First-principles data

Task: estimate the hybrid DFT (HSE06) result for Ca on Ga's site next to In on Ga's site in wurtzite GaN (P63mc) (charge 0, spin 1/2, about C1 symmetry, nucleus: Ga with 4 N at 1.92 to 1.98 Å, 1.98 Å from the atom with the most spin).
Answer: quadrupole coupling eQVzz/h of ⁶⁹Ga 26.1 MHz, field-gradient asymmetry η 0.33, net spin on the atom (in its Voronoi cell) -0.005 electrons, net s spin on the atom (in its PAW sphere) -0.005 electrons, net p spin on the atom (in its PAW sphere) -0.011 electrons and net d spin on the atom (in its PAW sphere) 0.009 electrons